Computed values

When BaNiCuSi [P-6m2, No. 187] is calculated with HSE, the electronic DOS in a window of about ±0.2 eV centered on the Fermi energy is 0.433 states/eV per atom.
We ran r²SCAN on In$_{3}$GaSe$_{6}$ [R3, No. 146] and found that its electronic DOS in a window of about ±0.2 eV centered on the Fermi energy is 0.124 states/eV per atom.
We ran r²SCAN+SOC on Ti$_{3}$InB [Pm-3m, No. 221] and found that its electronic DOS in a window of about ±0.2 eV centered on the Fermi energy is 0.661 states/eV per atom.
When Ca$_{2}$GeAl [Cmcm, No. 63] is calculated with MS-B86bl, the electronic DOS in a window of about ±0.2 eV centered on the Fermi energy is 0.496 states/eV per atom.
We ran GGA-PBEsol on Ba2Ag [I4/mcm] (on the lattice of Ca2Ag) and found that its electronic DOS in a window of about ±0.2 eV centered on the Fermi energy is 1.131 states/eV per atom, its direction-averaged Drude plasma frequency is 3.383 eV, its intraband plasma frequency ω$_{p}$ (E ∥ ab) is 3.378 eV, its c-axis Drude plasma frequency is 3.394 eV, its direction-averaged resistivity scaling figure of merit (ρ$_{0λ}$) is 16.68 10⁻¹⁶ Ω m² and its in-plane ρ$_{0}$ × λ (⊥ c) is 16.47 10⁻¹⁶ Ω m².
We ran TPSS on MgSn$_{2}$Se$_{3}$ [P-3m1, No. 164] and found that its electronic DOS in a window of about ±0.2 eV centered on the Fermi energy is 0.031 states/eV per atom.
When W$_{5}$Ru$_{3}$ [Cmmm, No. 65] is calculated with optB88-vdW, the electronic DOS in a window of about ±0.2 eV centered on the Fermi energy is 0.589 states/eV per atom.
We ran GGA-PBEsol on BaZnGa [C2/m, No. 12] and found that its electronic DOS in a window of about ±0.2 eV centered on the Fermi energy is 0.700 states/eV per atom, its Hill-averaged shear modulus G$_{H}$ is 17.62 GPa, its aggregate Young's modulus Y (VRH) is 45.15 GPa, its direction-averaged Drude plasma frequency is 3.849 eV, its direction-averaged resistivity scaling figure of merit (ρ$_{0λ}$) is 15.06 10⁻¹⁶ Ω m² and its Poisson's ratio ν$_{H}$ in the Hill approximation is 0.281.
We ran TASK on ScPd4Au [F-43m] and found that its electronic DOS in a window of about ±0.2 eV centered on the Fermi energy is 0.524 states/eV per atom.
We ran HSE on YbPdAg$_{4}$ [F-43m, No. 216] (remark: doubtful) and found that its electronic DOS in a window of about ±0.2 eV centered on the Fermi energy is 0.222 states/eV per atom.
When CuAg [Pmmn, No. 59] is calculated with mBEEF, the electronic DOS in a window of about ±0.2 eV centered on the Fermi energy is 0.283 states/eV per atom and the ⟨v$_{F}$⟩ is 10.28 10⁵ m/s.
We ran GGA-PBEsol on Ga2SbS4 [I4/m] (+2.4% biaxial strain in the (001) plane, other dimensions held) (remark: doubtful: a missing or small moment may come from starting with too little spin, or none) and found that its electronic DOS in a window of about ±0.2 eV centered on the Fermi energy is 0.631 states/eV per atom.
We ran AM05 on Mg$_{3}$Pt$_{2}$Cu [Cmmm, No. 65] and found that its electronic DOS in a window of about ±0.2 eV centered on the Fermi energy is 0.338 states/eV per atom.
When Ga$_{3}$AlN$_{3}$As [Pm, No. 6] (in the In$_{3}$AlN$_{3}$As lattice) is calculated with LDA, the electronic DOS in a window of about ±0.2 eV centered on the Fermi energy is 0.095 states/eV per atom.
We ran MS2 on W$_{2}$RuPt [P4/mmm, No. 123] (remark: doubtful) and found that its electronic DOS in a window of about ±0.2 eV centered on the Fermi energy is 0.470 states/eV per atom.
When TaPt$_{5}$ [Cmmm, No. 65] (8 GPa) is calculated with r²SCAN-L, the electronic DOS in a window of about ±0.2 eV centered on the Fermi energy is 0.721 states/eV per atom.